formula & case & method & remark & result \\
\hline
gaseous NO & name: nitric oxide & ωB97M-V//ωB97X-D3(BJ) & - & ΔE for cation relaxation from the neutral equilibrium structure -0.54 eV \\
gaseous SiH3(OSiMe3) & name: (trimethylsiloxy)silane & ωB97M-V//ωB97X-D3(BJ) & - & ΔE for cation relaxation from the neutral equilibrium structure -0.83 eV \\
gaseous Ni(MeCp) & name: (methylcyclopentadienyl)nickel & ωB97M-V//ωB97X-D3(BJ) & a ground state's spin is unsure & ΔE for cation relaxation from the neutral equilibrium structure -0.04 eV; energy change on structural relaxation of the anion after vertical electron attachment -0.04 eV \\
gaseous ScHCl2 & name: dichlorohydridoscandium & ωB97M-V//ωB97X-D3(BJ) & - & energy change of the cation on relaxation from the neutral geometry (with rearrangement) -1.87 eV; energy change on structural relaxation of the anion after vertical electron attachment -0.25 eV \\
gaseous Si(SiH3)Cl3 & name: trichloro(silyl)silane & ωB97M-V//ωB97X-D3(BJ) & - & ΔE for cation relaxation from the neutral equilibrium structure -0.84 eV \\
gaseous SiCl(OSiH3) & name: chloro(siloxo)silicon & ωB97M-V//ωB97X-D3(BJ) & - & ΔE for cation relaxation from the neutral equilibrium structure -0.77 eV; energy change on structural relaxation of the anion after vertical electron attachment -0.32 eV \\
gaseous LaCl2(NCO) & name: dichloro(isocyanato)lanthanum & ωB97M-V//ωB97X-D3(BJ) & - & ΔE for cation relaxation from the neutral equilibrium structure -0.71 eV; energy change on structural relaxation of the anion after vertical electron attachment -0.11 eV \\
gaseous TaCl3 & name: tantalum trichloride & ωB97M-V//ωB97X-D3(BJ) & a ground state's spin is unsure; spin-contaminated & ΔE for cation relaxation from the neutral equilibrium structure -0.14 eV; energy change on structural relaxation of the anion after vertical electron attachment -0.31 eV \\